DFT results

1. GaP, V_Ga-S_P, charge 0, spin 1, about C3v symmetry, nucleus: P with 4 Ga at 2.36 to 2.38 Å, 3.93 Å from the atom with the most spin, mean of 6 alike: r²SCAN on HSE06 geometries (remark: the isotropic part lacks core polarization) isotropic ³¹P hyperfine coupling a 18.4 MHz, axial ³¹P hyperfine coupling b (A∥ = a + 2b) 8.37 MHz